Computed values

Li2BrCl in R-3m, no. 166, 4/4 SL
functional: revPBE+D3(BJ)
V/N: 17.5 Å3/atom

SnSiGe in Pmna, no. 53, 2/2 SL
functional: SevenNet-l3i5 (machine-learned potential)
V/N: 25.8 Å3/atom

LaPd2Ge2 in I4/mmm, no. 139
functional: PET-OMat-S (machine-learned potential)
V/N: 19.9 Å3/atom

CoNiGeSi in Pm, no. 6
functional: PET-OMat-S (machine-learned potential)
V/N: 12.7 Å3/atom

CdHgZn2Te4 in P3m1, no. 156, 1/1 SL
functional: DFT-PBEsol
V/N: 31.1 Å3/atom

MoWN2 in P3m1, no. 156, 2/2 SL
functional: DFT-r2SCAN
V/N: 10.1 Å3/atom

Mg3Sb2As2P2 in Cmm2, no. 35, 1/1 SL
functional: DFT-PBEsol
V/N: 26.5 Å3/atom

BaPbHfSnO6 in P4/mmm, no. 123, 2/2 SL
functional: DFT-PBEsol
V/N: 13.9 Å3/atom

LaYRh2As2 in Pmm2, no. 25, 2/2 SL
functional: PET-OMat-S (machine-learned potential)
V/N: 21.3 Å3/atom

TiAl in P-6m2, no. 187, 1/1 SL
functional: PET-OMAD-S (machine-learned potential)
V/N: 16.0 Å3/atom

LiBiSn2O6 in R3, no. 146
functional: DFT-r2SCAN
V/N: 12.6 Å3/atom

Pb2CSi in R3m, no. 160
functional: WC
V/N: 24.6 Å3/atom